PET-OMAD-S (machine-learned potential) predicts that LaTiAl4 (11-20) (P6/mmm) (film thickness 4.5 Å) has a surface energy γ of 1.10 J/m². r²SCAN predicts that Sr2HfZrO6 (100) (I4/m) (film thickness 11.6 Å) (remark: doubtful: it includes the strain energy of another functional's geometry) has a surface energy γ of 1.31 J/m². MACE-MPA-0 (machine-learned potential) gives the (11-20) surface of Ca2NH (P-3m1) (7.0 Å film) a surface energy γ of 0.92 J/m². r²SCAN predicts that fluorite cerium dioxide (111) (film thickness 6.3 Å) has a surface energy γ of 0.85 J/m². Experiment gives CeO2 (Fm-3m) a mean surface energy of 1.16 J/m² (surface enthalpy, anhydrous surface, averaged over facets, calorimetry on nanoparticles).